{"compound": "monoclinic Cd2Ge2AsP3", "space_group": "C2", "system": "gap: HSE06, wavelength: 589, thickness: 500", "method": "an independent-particle absorption spectrum (r2SCAN, shifted to HSE06's gap)", "theoretical height of the onset of absorption above the band gap [eV]": 0.22, "refractive index at 589 nm": 3.97, "birefringence at 589 nm": 0.070}
{"compound": "Pr2Mo4O15", "space_group": "P-1", "system": "(001) surface", "method": "r²SCAN", "remark": "on (001), next to Mo, O and Pr", "energy of H2's fragments side by side in r2SCAN [eV]": 1.20}
{"compound": "rhombohedral TaHgTe2", "space_group": "R-3m", "method": "r2SCAN+rVV10", "volume [Å³ per atom]": 28.1}
{"compound": "orthorhombic ZnNdCsTe3", "space_group": "Cmcm", "method": "HSE06", "formation energy [eV per atom]": -1.31}
{"compound": "PbGe(BO3)2", "space_group": "R-3", "method": "r2SCAN+rVV10", "magnetic moment [μB per atom]": 0.00}
{"compound": "tetragonal GaCr3N", "space_group": "P-4m2", "method": "r²SCAN", "theoretical band gap [eV]": 0.00}
{"compound": "orthorhombic Nb3As5O15", "space_group": "Pnc2", "method": "HSE06", "theoretical least direct gap [eV]": 2.75}
{"compound": "cubic RhScTe", "space_group": "F-43m", "method": "DD-RSH-CAM with spin-orbit coupling", "theoretical excess of the least direct gap over the band gap by DD-RSH-CAM [eV]": 0.00}
{"compound": "orthorhombic K2S5", "space_group": "P2_12_12_1", "method": "HSE06", "theoretical least direct gap [eV]": 2.75}
{"compound": "MgAlSi", "space_group": "Pnma", "system": "(001) surface, sites: 1", "method": "RPA, on RPBE's structures", "adsorption energy of H in the RPA [eV]": -0.28, "adsorption energy of CO in the RPA [eV]": -0.25, "adsorption energy of H less that of CO in the RPA [eV]": -0.03}
{"compound": "Sc5Rh4Si10", "space_group": "P4/mbm", "system": "(110) surface", "method": "RPBE", "adsorption energy of whole H2 in RPBE [eV]": -0.15}
{"compound": "β-Ga2O3", "space_group": "C2/m", "method": "r2SCAN+rVV10, averaged at 300 K", "mean hole mass [mₑ]": 3.37}
{"compound": "NaSbI4", "space_group": "P2/c", "system": "(110) surface", "method": "r2SCAN+rVV10", "surface energy [J/m²]": 0.18}
{"compound": "orthorhombic Mg4CuTl23Cl32", "space_group": "Cmmm", "method": "HSEsol", "magnetic moment [μB per atom]": 0.00}
{"compound": "HfGa", "space_group": "P4/mmm", "method": "r2SCAN+rVV10", "theoretical band gap [eV]": 0.00}
{"compound": "(11-20)-oriented hexagonal Ru5Ta surface", "space_group": "P-62m", "method": "LDA", "surface energy [J/m²]": 3.08}